DFT results

Sr2CuO2Br (R-3m) | PBEsol (remark: without LO-TO splitting) | highest zone-center phonon 645 cm-1
PtCu2Al (F-43m) | LDA (remark: without LO-TO splitting) | highest zone-center phonon 293 cm-1
Ni2Ga2Sn (P-3m1) | PBEsol (remark: without LO-TO splitting) | highest zone-center phonon 261 cm-1
ScPdZnSn (F-43m) | HSE06 (remark: without LO-TO splitting) | highest zone-center phonon 208 cm-1
CaCdGe (P4/nmm) | PBEsol (remark: without LO-TO splitting) | highest zone-center phonon 186 cm-1
hafnium digermanide (Cmcm), +2% [001] uniaxial strain, lateral dimensions fixed | r2SCAN (remark: without LO-TO splitting) | highest zone-center phonon 223 cm-1
zirconium monosulfide (P-62m) | SevenNet-0 (machine-learned potential) (remark: without LO-TO splitting) | highest zone-center phonon 346 cm-1
ZnSn2C3N6 (C2/m), at a pressure of 16 GPa | r2SCAN (remark: without LO-TO splitting) | highest zone-center phonon 2072 cm-1
Li2AuH5 (I4mm) | PBEsol (remark: without LO-TO splitting) | highest zone-center phonon 1987 cm-1
ordered Rb0.5Cs0.25K0.25AgS (C2/m), (100) plane strained biaxially by +2% | r2SCAN (remark: without LO-TO splitting) | highest zone-center phonon 248 cm-1
SrCu4P2 (R-3m), using the BaCu4P2 cell parameters | MACE-MPA-0 (machine-learned potential) (remark: without LO-TO splitting) | highest zone-center phonon 236 cm-1
BaMgZnGa2 (I-4m2), -1% uniaxial strain along [110] | PBEsol (remark: without LO-TO splitting) | highest zone-center phonon 237 cm-1
Pb4SSe2Te (P4/mmm), -0.5% biaxial strain in the (001) plane | PBEsol (remark: without LO-TO splitting) | highest zone-center phonon 182 cm-1
rock-salt zirconium carbide, (110) plane strained biaxially by -1.5% | PET-OMAD-S (machine-learned potential) (remark: without LO-TO splitting) | highest zone-center phonon 453 cm-1 [lab value: unstrained ZrC (Fm-3m): zone-centre TO phonon = 13 THz (zone-centre optical mode, TO and LO not distinguished)]
LaAlBr6 (Fm-3m) | HSE06 (remark: without LO-TO splitting) | highest zone-center phonon 259 cm-1
ScTiW (Imma) | PET-OMat-S (machine-learned potential) (remark: without LO-TO splitting) | highest zone-center phonon 241 cm-1